DFT results

Mo on Si's site in a stack of amorphous SiO2 between Mo(110) electrodes with 1.8 more O per nm², 9.1 Å from the electrode's outer plane at interface 1, in the amorphous SiO2, at a site bonded to 4 O, 8.9×10¹³ per cm² by r2SCAN (remark: one site in one model) -> charge state at the electrode's Fermi level 0.00 e, number of Bader electrons that the electrode gains from the defect -0.05, Bader charge of the Mo atom 2.29 e, length of the Mo atom's shortest bond, to O 1.88 Å
α-quartz SiO2, yttrium atom occupying a silicon lattice site (Y_Si), charge -1, atom: Si with 4 O at 1.57 to 1.64 Å, 3.3 Å from the defect by PBEsol ΔSCF on r²SCAN geometries (remark: such values missed their lab check; the frozen core may make Si's shifts 10 to 20% too large) -> core-level Si 2p binding-energy shift (relative to the perfect crystal) -1.55 eV
hydroxylated α-Al2O3(0001) (15.3 bridging OH per nm²) with adsorbed AlBr3, coverage 0.73 per nm², intact by r²SCAN+rVV10 -> deformation energy of the surface 1.70 eV, deformation energy of the adsorbate 2.63 eV, interaction energy of the deformed adsorbate and surface -7.31 eV, nonlocal dispersion term of the adsorption energy -0.49 eV, zero-point energy change on adsorption 0.02 eV, highest harmonic wavenumber of the adsorbate 478 cm-1
aluminum-doped Hf0.5Zr0.5O2, monoclinic P21/c polymorph, 12.5% cation-site substitution, 3.12% of O sites vacant as compensation, clamped to the polar phase's (111) plane at +2% biaxial strain, in its own lowest orientation, one quasi-random Hf14Zr14Al4O62 cell by PBEsol (remark: not checked against measurements) -> mean optical permittivity 5.07
low-density a-InGaZnO4 model with ρ = 5.24 g·cm⁻³, In atom (neighbours O at 2.03, 2.09, 2.16, 2.20 and 2.29 Å; nearest metal Ga at 2.95 Å), defect-free, quenched sample 7 by r2SCAN (remark: not checked against measurements; a learned potential made the glass) -> initial-state In 1s binding-energy shift (relative to its element's mean in the defect-free film) 0.03 eV
TiN(100) (clean surface), bis(ethylbenzene)molybdenum adsorbed on a full inhibitor layer of ethanol (bound by EtOH → C2H5O* + ½ H2; 6.7 per nm²), less one molecule per cell,, 1.78 nm² cell, gas at 10 Pa by transition-state theory on r²SCAN+rVV10 (remark: not checked against measurements; with estimated vibrations) -> log10 of the equilibrium fractional coverage by the intact molecule, ignoring reactions (250 °C) -6.8
beta-Si3N4 in P63/m, Bi on Si's site, net spin 1 μB at charge 0 and 0 μB at charge -1, in a metastable form at charge 0 by HISS (remark: it has rearranged away from the named sites; one charge is never the lowest (negative U)) -> mass-weighted displacement ΔQ between the charge states (0/-1) 1.14 amu^½ Å, largest displacement of an atom between the charge states (0/-1) 0.11 Å
gaseous TiH2F, name: fluorodihydridotitanium by ωB97M-V without VV10//ωB97X-D3(BJ) (remark: not checked against measurements; an electronic state is unsure) -> mean static electronic polarizability 6.45 Å³
bare NiSi(010), in the setting Pnma, whose b is the shortest axis, surface Si atom (bonded to 4 Ni and Si, and to Cl of the adsorbate; 0.1 Å above the adsorbate-free surface's top heavy atom) beside reacted SiMeCl3 (split into CH3Cl2Si (on Ni and Si) and Cl (on Si)), coverage 0.89 per nm² by r²SCAN ΔSCF on r²SCAN+rVV10 geometries (remark: its lab check passed, but had no case like this; the thin slab distorts; the surface is metastable, as it has a lower form; other products may be lower) -> core-level Si 2p3/2 binding energy (from the Fermi level, calibrated to one measured line) 99.87 eV, core-level Si 2p3/2 binding-energy shift (relative to the substrate's own line) 0.30 eV, initial-state part of the Si 2p3/2 shift (relative to the substrate's own line) 0.21 eV, final-state (screening) part of the Si 2p3/2 shift (relative to the substrate's own line) 0.09 eV
molecular O2 trapped interstitially in an amorphous In/Ga/Zn oxide, In:Ga:Zn = 5:1:3, at a site beside a void where it rests at charge 0 as a triplet O2 molecule, with O bonded to Zn at 2.40 Å, In at 2.62 Å, and O bonded to no metal by r2SCAN (remark: a learned potential made the glass; not checked against measurements, and a related check on crystals missed; one site in one model; in a larger cell the conduction band may take its electrons) -> effective correlation energy U 0.11 eV
Si0.5Ge0.5(100), with OH on each dimer's Si and H on its Ge, on alternate sides of the row, O atom (in Cl2HMoO2; bonded to Mo, and to Si and Ge of the surface) of reacted MoO2Cl2 (split into Cl2MoO (on Ge and H) and O (on Ge and Si)), coverage 0.82 per nm² by r²SCAN on r²SCAN+rVV10 geometries (remark: one random arrangement of the alloy; other products may be lower) -> Bader charge of O (ground state) -1.45 e, Bader charge of O (with the core hole, counting its charge) -0.91 e, adsorbate's gain of Bader electrons with the core hole (which overstates the charge transfer) 0.35
otherwise H-terminated Si(001)-(2×1), reaction SiH4(g) → SiH3* + H* (dissociative adsorption) at the two atoms of one dimer (bare Si and bare Si), 2.36 nm² cell by transition-state theory on HSE06-D3(BJ)//r²SCAN+rVV10 (remark: r2SCAN+rVV10 missed its lab check on barriers) -> log10 of the rate constant of crossing the barrier in s⁻¹ (from the adsorbed state, 800 °C) 11.0, log10 of the rate constant of crossing the barrier in s⁻¹ (from the adsorbed state, 1000 °C) 11.1
the aqueous cleavage of the Si-O bond of Si(OH)3-OSiH3 (a cluster model of SiO2) by F⁻ with NH4⁺, 3 further explicit waters, etchant at 1 mol/L, its parts already together, associative path by r²SCAN-D4/SMD//B3LYP-D4 (remark: this method missed its lab check) -> Gibbs energy barrier at 25 °C (largest rise from the reactants or any minimum reached first) 53.0 kJ/mol, log10 of the Eyring rate per bond in s⁻¹ (25 °C, 1 mol/L of preassociated etchant) 3.5
Ru2Si in Pnma, Ru vacancy by r2SCAN (remark: not checked against measurements) -> migration volume (along c) 3.5 Å³, Vineyard attempt frequency (along c) 3.2 THz, magnitude of the saddle's imaginary frequency (along c) 3.7 THz
Σ3 (111)[1-10] symmetric tilt grain boundary in CsCl-type IrAl by r2SCAN -> shortest Al-Al distance 2.98 Å, shortest Al-Ir distance 2.50 Å, shortest Ir-Ir distance 2.58 Å
Ga2O3 in the amorphous state, Ga atom (bonded to 4 O; 3.40 Å from the defect) at an O vacancy (charge +2; the missing O was bonded to 3 Ga; nearest metals Ga at 2.1 Å, Ga at 2.1 Å, Ga at 2.3 Å, Ga at 2.7 Å and Ga at 3.1 Å) by r2SCAN (remark: not checked against measurements; a learned potential made the glass; without the cell's charged background, about 0.2 eV higher per unit of positive charge; with the core hole its sign may differ) -> initial-state Ga 1s binding-energy shift (relative to its element's mean in the defect-free film) 0.25 eV, initial-state Ga 1s binding-energy shift (relative to the same atom without the defect) 0.33 eV